TiN(111) covered by a complete O layer continuing the N sublattice, with H on one third of the O atoms, reaction O-H* + MoO2Br2 → O-MoOBr2(OH)*, 0.93 nm² of surface per supercell; RPBE//r2SCAN+rVV10 (remark: r2SCAN+rVV10 missed its lab check on barriers); TS energy relative to separated reactants 0.06 eV
non-crystalline SiO2 with 4.1 surface OH groups per square nanometer, reaction [C2H2N3]* + Ru(tmm)(CO)3 → [C2H2N3]Ru(tmm)(CO)2* + CO (Ru(tmm)(CO)3 = tricarbonyl(trimethylenemethane)ruthenium) at a full inhibitor layer of 1,2,4-triazole (bound by triazole + OH* → C2H2N3* + H2O; 3.4 per nm²), 1.45 nm² of surface per supercell; optB88-vdW//r2SCAN+rVV10 (remark: not checked against measurements; an unconfirmed saddle; one patch of a glass that a learned potential made; the slab has a lower form); TS energy relative to separated reactants 1.05 eV; activation energy from the adsorbed state 1.82 eV
non-crystalline Al2O3 with 7.2 surface OH groups per square nanometer, reaction [C4H9O3P]H* + MoCl5 → [C4H9O3P]MoCl4* + HCl at a full inhibitor layer of butylphosphonic acid (bound by BuPO3H2 + OH* → PC4H10O3* + H2O; 5.4 per nm²), 1.11 nm² of surface per supercell; r2SCAN+rVV10 (remark: not checked against measurements; from a constrained structure, not a true saddle; one patch of a glass that a learned potential made; the reference layer relaxed to a lower form; the slab has a lower form; the true top may be higher); TS energy relative to separated reactants 1.11 eV; activation energy from the adsorbed state 1.63 eV
Hf2Si2O5N2 in non-crystalline form, reaction Hf-N + NH3 → Hf-NH2 + H-N of one molecule with one Hf-N bond, 3-bond average, typical sites; PBE0-D3(BJ) on r2SCAN+rVV10 geometries (remark: barely checked against measurements; a learned potential made the glass; probably about 0.2 eV too low, to judge by coupled cluster on molecules; the search is unsure in glasses with a metal; at some sites the attacked bond doesn't fully break; at some sites a higher saddle may lie on the way; at some sites it includes a lasting rearrangement of the glass); relative TS energy ΔE_TS (w.r.t. the gas-phase reactant and guest-free glass) 1.72 eV
clean (111) surface of copper, reaction Hf(OtBu)4 → C16H35HfO4* + H* (by C-H scission; Hf(OtBu)4 = tetrakis(tert-butoxo)hafnium) at a full inhibitor layer of acetylacetone (enol) (bound by Hacac → C5H7O2* + ½ H2; 2.7 per nm²), 1.48 nm² of surface per supercell; optB88-vdW//r2SCAN+rVV10 (remark: not checked against measurements; the inhibitors move aside, over an unknown barrier); TS energy relative to separated reactants 0.62 eV; activation energy from the adsorbed state 1.69 eV; increase in TS energy caused by the inhibitor, relative to the uninhibited surface, each at its best site 0.47 eV; ΔE, separated reactants → adsorbed products -0.25 eV
disordered RuO2/Ru(0001) with 3.8 OH nm⁻², a stand-in for ruthenium's native oxide, reaction O-H* + TiCl4 → O-TiCl3* + HCl, 1.57 nm² of surface per supercell; r2SCAN+rVV10 (remark: this method missed its lab check on barriers; a structure isn't fully relaxed; one patch of a glass that a learned potential made; other bonds change too); TS energy relative to separated reactants -1.09 eV
amorphous SiOCN with 11% H (modelled as Si40O40N18C10H14), reaction Si-C + H2 → Si-H + H-C of one molecule with one Si-C bond, lowest found in a search over such bonds; r2SCAN+rVV10 (remark: barely checked against measurements; the glass is a bond-switching model; probably about 0.2 eV too low, to judge by coupled cluster on molecules); relative TS energy ΔE_TS (w.r.t. the gas-phase reactant and guest-free glass) 1.67 eV
clean monoclinic HfO2(-111), reaction Hf(NEtMe)4 → Hf(NEtMe)3* + NEtMe* (dissociative adsorption), slab model with a 1.31 nm² lateral cell; rev-vdW-DF2//r2SCAN+rVV10 (remark: r2SCAN+rVV10 missed its lab check on barriers; a higher saddle may lie on the way; a lower path may exist; crowded by its periodic images; the saddle covers only a later part of the step); transition state energy with respect to the isolated reactants -2.20 eV; activation energy of the reverse reaction 0.51 eV
clean (110) surface of tungsten, reaction Ru(tmm)(CO)3 → Ru(tmm)(CO)2* + CO* (Ru(tmm)(CO)3 = tricarbonyl(trimethylenemethane)ruthenium), 1.13 nm² of surface per supercell; RPBE//r2SCAN+rVV10 (remark: r2SCAN+rVV10 missed its lab check on barriers); TS energy relative to separated reactants -2.42 eV
clean (0001) surface of ruthenium, reaction Hf(MeCp)2Me(OMe) → C14H19HfO* + H* (by C-H scission; Hf(MeCp)2Me(OMe) = methoxo(methyl)bis(methylcyclopentadienyl)hafnium) at a full inhibitor layer of butanal (bound by butanal → C4H7O* + ½ H2; 3.8 per nm²), less one molecule per cell,, 1.57 nm² of surface per supercell; optB88-vdW//r2SCAN+rVV10 (remark: not checked against measurements); TS energy relative to separated reactants -0.11 eV; activation energy from the adsorbed state 1.16 eV; increase in TS energy caused by the inhibitor, relative to the uninhibited surface, each at its best site 1.47 eV; ΔE, separated reactants → adsorbed products -0.67 eV
non-crystalline SiC hydrogenated to 42 at.% H (cell formula Si40C44H60), reaction Si-Si + HF → Si-F + H-Si of one molecule with one Si-Si bond, attack on one representative Si center with 1 H, 2 C and 1 Si neighbors, breaking its 2.21 Å bond to Si with 3 C and 1 Si neighbors at 88°, 100° and 115° to that bond; r2SCAN+rVV10 (remark: barely checked against measurements; the glass is a bond-switching model; other bonds change too; probably about 0.2 eV too low, to judge by coupled cluster on molecules; the attacked bond doesn't fully break); relative TS energy ΔE_TS (w.r.t. the gas-phase reactant and guest-free glass) 1.56 eV; transition-state energy above the molecule's lowest state beside the bond 1.99 eV
bare TiSi2(001) in the C54 phase, reaction SiMe3(NMe2) → C5H14NSi* + H* (by C-H scission; SiMe3(NMe2) = (dimethylamino)trimethylsilane), 1.57 nm² of surface per supercell; r2SCAN+rVV10 (remark: this method missed its lab check on barriers; the slab has a lower form); TS energy relative to separated reactants -0.24 eV
hydrogenated amorphous silicon carbon nitride (SiCN:H) with 39 at.% H (model composition Si36N22C28H54), reaction Si-C + CH3OH → Si-OCH3 + H-C of one molecule with one Si-C bond, attack at the Si of one SiN2C2 unit, 1.92 Å bond picked for low saddle-point energy, leaving C attached to 1 H and 3 Si at 93°, 102° and 146° to this bond; r2SCAN on r2SCAN+rVV10 geometries (remark: barely checked against measurements; the glass is a bond-switching model; probably about 0.2 eV too low, to judge by coupled cluster on molecules); relative TS energy ΔE_TS (w.r.t. the gas-phase reactant and guest-free glass) 0.68 eV; transition-state energy above the molecule's lowest state beside the bond 0.96 eV
clean (110) surface of molybdenum, reaction [C4H7O]* + Mo(PhEt)2 → [C4H7O]Mo(PhEt)* + PhEt (Mo(PhEt)2 = bis(ethylbenzene)molybdenum) at a full inhibitor layer of butanal (bound by butanal → C4H7O* + ½ H2; 5.9 per nm²), 1.54 nm² of surface per supercell; optB88-vdW//r2SCAN+rVV10 (remark: not checked against measurements; a higher saddle may lie on the way; from a constrained structure, not a true saddle; the true top may be higher); TS energy relative to separated reactants 2.33 eV; activation energy from the adsorbed state 3.21 eV
amorphous Si3N4, surface groups: 4.3 NH2/nm² + 4.3 NH/nm², reaction [C2H3O2]* + Mo(NMe2)4 → NMe2* + [C2H3O2]Mo(NMe2)3 (Mo(NMe2)4 = tetrakis(dimethylamido)molybdenum) at a full inhibitor layer of acetic acid (bound by AcOH + NH2* → C2H3O2* + NH3; 4.3 per nm²), 1.16 nm² of surface per supercell; HSE06-D3(BJ)//r2SCAN+rVV10 (remark: not checked against measurements; its edge-sharing tetrahedra may be unusually reactive; one patch of a glass that a learned potential made; the slab has a lower form); TS energy relative to separated reactants 2.51 eV; activation energy from the adsorbed state 3.25 eV; ΔE, separated reactants → adsorbed products -0.30 eV; ΔE, separated reactants → separated products 0.46 eV
native oxide of tungsten, modeled as amorphous WO3 with 4.1 OH per nm², reaction Hf(NMe2)4 → HfC8H24N4(H2)* (in which the surface's O-H bond parts, with what it took from the surface in brackets; Hf(NMe2)4 = tetrakis(dimethylamido)hafnium) at a full inhibitor layer of acetic acid (bound by AcOH + OH* → C2H3O2* + H2O; 3.4 per nm²), less one molecule per cell,, 1.46 nm² of surface per supercell; HSE06-D3(BJ)//r2SCAN+rVV10 (remark: not checked against measurements; one patch of a glass that a learned potential made); TS energy relative to separated reactants -0.63 eV; activation energy from the adsorbed state 0.82 eV; ΔE, separated reactants → adsorbed products -3.15 eV
Si27C18O45H54 supercell representing low-k OSG (SiCOH) with 2 terminal methyls per 3 Si, reaction Si-O + HBr → Si-Br + H-O of one molecule with one Si-O bond, attack at the Si of one SiO3C1 unit, 1.62 Å bond taken as typical, leaving O shared by 2 Si with a bridging angle of 150°; r2SCAN on r2SCAN+rVV10 geometries (remark: barely checked against measurements; the glass is a bond-switching model; probably about 0.2 eV too low, to judge by coupled cluster on molecules); relative TS energy ΔE_TS (w.r.t. the gas-phase reactant and guest-free glass) 1.63 eV; transition-state energy above the molecule's lowest state beside the bond 1.61 eV
non-crystalline InGaZnO4 with 6.9 surface OH groups per square nanometer, reaction [C4H9S]* + Ru(EtCp)2 → EtCp* + [C4H9S]Ru(EtCp) (Ru(EtCp)2 = bis(ethylcyclopentadienyl)ruthenium) at a full inhibitor layer of butanethiol (bound by BuSH + OH* → C4H9S* + H2O; 5.2 per nm²), 1.16 nm² of surface per supercell; HSE06-D3(BJ)//r2SCAN+rVV10 (remark: not checked against measurements; from a constrained structure, not a true saddle; one patch of a glass that a learned potential made; the slab has a lower form); TS energy relative to separated reactants 3.25 eV; activation energy from the adsorbed state 3.96 eV
hydroxylated monoclinic ZrO2(-111), with 4.5 bridging OH per nm², reaction O-[C4H12NSi]* + Zr(NMe2)4 → O-Zr(NMe2)3* + [C4H12NSi]NMe2* (Zr(NMe2)4 = tetrakis(dimethylamido)zirconium) at a full inhibitor layer of bis(dimethylamino)dimethylsilane (bound by SiMe2(NMe2)2 + H* → SiC4H12N* + C2H7N; 2.3 per nm²), 1.33 nm² cell; optB88-vdW//r2SCAN+rVV10 (remark: not checked against measurements; from a constrained structure, not a true saddle; the reference layer relaxed to a lower form); TS energy relative to separated reactants 3.15 eV; activation energy from the adsorbed state 3.96 eV
amorphous organosilicate dielectric (SiCOH) averaging 0.33 methyl groups per silicon atom (simulated as Si30C10O55H30), reaction Si-CH3 + NH3 → Si-NH2 + CH4 of one molecule with one Si-CH3 bond, for one representative 1.83 Å Si–C bond, attacked Si coordinated by 3 O and 1 C, leaving C by 3 H and 1 Si, at 108°, 112° and 113° to the breaking bond; r2SCAN on r2SCAN+rVV10 geometries (remark: barely checked against measurements; the glass is a bond-switching model; probably about 0.2 eV too low, to judge by coupled cluster on molecules); relative TS energy ΔE_TS (w.r.t. the gas-phase reactant and guest-free glass) 2.24 eV; transition-state energy above the molecule's lowest state beside the bond 2.32 eV
non-crystalline TiO2 with 4.1 surface OH groups per square nanometer, reaction [C2H3O2]* + HfCl4 → Cl* + [C2H3O2]HfCl3* at a full inhibitor layer of acetic acid (bound by AcOH + OH* → C2H3O2* + H2O; 4.1 per nm²), less one molecule per cell,, 1.46 nm² of surface per supercell; r2SCAN+rVV10 (remark: not checked against measurements; one patch of a glass that a learned potential made); TS energy relative to separated reactants -0.34 eV; activation energy from the adsorbed state 0.85 eV; ΔE, separated reactants → adsorbed products -1.39 eV
non-crystalline Ta2O5 with 4.7 surface OH groups per square nanometer, reaction Ru(tmm)(CO)3 → Ru(tmm)(CO)2* + CO (Ru(tmm)(CO)3 = tricarbonyl(trimethylenemethane)ruthenium) at a full inhibitor layer of (dimethylamino)trimethylsilane (bound by SiMe3(NMe2) + H* → SiC3H9* + C2H7N; 3.9 per nm²), less one molecule per cell,, 1.27 nm² of surface per supercell; HSE06-D3(BJ)//r2SCAN+rVV10 (remark: not checked against measurements; one patch of a glass that a learned potential made; the slab has a lower form); TS energy relative to separated reactants 1.63 eV; activation energy from the adsorbed state 2.17 eV; increase in TS energy caused by the inhibitor, relative to the uninhibited surface, each at its best site 0.98 eV; ΔE, separated reactants → adsorbed products 1.40 eV; ΔE, separated reactants → separated products 1.41 eV
hydroxylated wurtzite ZnO(0001), with 5.6 bridging OH per nm², reaction O-H* + RuO4 → O-RuO3(OH)*, 1.08 nm² cell; HSE06-D3(BJ)//r2SCAN+rVV10 (remark: r2SCAN+rVV10 missed its lab check on barriers; a higher saddle may lie on the way; its electronic state is in doubt; the path was followed in a higher electronic state; the polar slab has an unscreened field); TS energy relative to separated reactants -0.47 eV